DFT results

(001)-oriented Cr₆PtRh₅ surface (Immm), 5.6 Å film by r2SCAN meta-GGA → net moment 1.7 μB/atom
Bi2OSF2 (Pmc21), Ti substituting for Bi (7-fold site), 1 in 8 by RS-DDH → theoretical widest gap near the Fermi level 1.852 eV, theoretical gap between filled and empty levels 1.181 eV, net spin moment of the cell 1 μB, largest spin moment on one atom 0.357 μB